Calculated properties

[DD-PBE0 on HSE06 geometries] zinc-blende GaAs, Ir interstitial (Ir_i), charge +2, spin 1/2, about Cs symmetry, nucleus: As with 1 Ir at 2.42 Å and 3 Ga at 2.47 to 2.51 Å, 2.42 Å from the atom with the most spin, mean of 2 alike (remark: rough, as it's sensitive to the k-mesh; the isotropic part lacks core polarization): ⁷⁵As isotropic hyperfine coupling constant a_iso = 6.84 MHz, ⁷⁵As dipolar hyperfine coupling A_dip (A∥ = A_iso + 2A_dip) = 14.7 MHz